Simulation summary

Crystal	Symmetry	Case	Functional	G_VRH [GPa]	Polycrystalline Young's modulus (Hill) [GPa]	VRH Poisson's ratio	Longitudinal sound speed in the polycrystalline material [km/s]	Polycrystalline transverse sound velocity [km/s]	Debye temperature from elastic constants [K]
monoclinic HfTiW4N2	P2_1/m	2/2 superlattice	MACE-MPA-0 (machine-learned potential)	118.8	312.1	0.313	5.345	2.788	390.6
Mg2SnSiN4	Pm	2 + 2 superlattice	PET-OMAD-S+D3(BJ) (machine-learned potential)	68.03	177.4	0.304	7.471	3.967	575.3